Computed values

formula; space group; case; functional; remark; result
ordered In0.125Al0.875N; Cm, #8; vanadium substitutional on Al, an ordered alloy, on the 4b site with 4 N neighbours at a mean 1.90 Å, with chemical potentials relative to the elements of -2.51 eV for V and -3.06 eV for Al; r2SCAN with HSE06 band edges; not checked against measurements; "E_f(q = +2, EF = E_VBM) -2.76 eV; E_f(q = +1, EF = E_VBM) -1.16 eV; E_f(q = 0, EF = E_VBM) 1.32 eV; E_f(q = -1, EF = E_VBM) 5.73 eV; E_f(q = -2, EF = E_VBM) 11.18 eV; formation energy (EF = Eg/2) 1.11 eV"
monoclinic HfO2(-111), bare before 0.8 nm⁻² of HF was added; -; recoil ejection of F from the surface, kick along the outward normal to the F atom, which has 2 F-Hf bonds to the surface and lies 0.81 Å below the highest atom, 1.31 nm² cell at 0 K, one trajectory after a recoil of 8.47 eV; r2SCAN molecular dynamics; the fragment may still share charge with the slab where its flight was stopped; "increase in potential energy at t = 5.91 fs 0.91 eV; increase in potential energy at t = 12.35 fs 2.41 eV; increase in potential energy at t = 18.33 fs 3.49 eV; increase in potential energy at t = 26.37 fs 4.51 eV; increase in potential energy at t = 35.26 fs 5.24 eV; increase in potential energy at t = 44.26 fs 5.71 eV"
Ag; Fm-3m; Cu on Ag's site at the intrinsic stacking fault on (111); PBEsol on rescaled r2SCAN geometries (VASP); not checked against measurements; "segregation energy at the site closest to the fault plane (negative = bound) 0.006 eV; E_seg at the most stable site near the fault, negative for binding 0.000 eV"
4H-SiC (P63mc) with Ti on 1.56% of the Si sites (7.6×10²⁰ cm⁻³); -; periodic array of neutral dopants, site beside 4 C (quasi-cubic), at the undoped r2SCAN lattice, site symmetry 3m, no spin-orbit coupling; HSE06 on r2SCAN geometries; "not checked against measurements; another form is close in energy, and other methods may prefer it"; "VBM shift upon doping, with host-core alignment -0.047 eV; fraction of spectral weight preserved at the valence band edge 97 %; atom-projected weight of Ti at the valence band edge EV 0.8 %; CBM energy of the doped crystal relative to the pristine CBM, after alignment at the host cores -0.049 eV; Bloch character retained by the conduction band edge 78 %; CBM weight on Ti 11 %"
PbTiO3 in its perovskite form; -; (111) film at -2% biaxial strain, space group P1, pseudocubic axes a ≤ b ≤ c; PBEsol; "not checked against measurements; functionals give different space groups"; "avg. Ti polar shift ∥ a 0.037 Å; mean Ti polar displacement along the b axis 0.154 Å; polar displacement parallel to c averaged over titanium sites 0.185 Å"
GaN (gallium mononitride); -; N_{i}-Al_{Ga} pair, charge +3, C3v symmetry, local vibrational mode: the 5th highest of 6, in a phonon gap; r2SCAN; its lab check passed, but had no case like this; "Δω_harm (¹⁴N → ¹⁵N at the defect N) -0.9 cm-1; harmonic ¹⁴N → ¹⁵N isotope shift for an N atom 2.18 Å from the defect Al atom -8.8 cm-1"
MoP (molybdenum monophosphide); P-6m2, #187; vacancy-mediated migration of Ta, on Mo's site, paired with a vacancy of Mo; r2SCAN; "not checked against measurements; a structure wasn't relaxed in its final electronic state"; solute–vacancy binding energy (positive = attractive) 0.10 eV
bare m-ZrO2(001) surface; -; ordered monolayer of the alcohol C18H38O (R-OH → RO* + H*, R = octadecyl, H* on a surface anion), 3.73 molecules per nm², 1 per cell; optB88-vdW on rev-vdW-DF2 geometries; "not checked against measurements; the surface may rebuild to a lower form"; ΔE_rxn per molecule (vs uncoated surface + gas, negative if favourable) -4.05 eV